- amorphous InGaZnO4 with a low mass density of 4.75 g cm⁻³, Zn atom (bonded to 4 O at 1.94 to 2.03 Å), defect-free, quenched sample 4: DFT-r2SCAN (remark: such values missed their lab check; a learned potential made the glass) ⁶⁷Zn quadrupolar coupling constant C_Q 43.0 MHz, electric-field-gradient (EFG) asymmetry η 0.11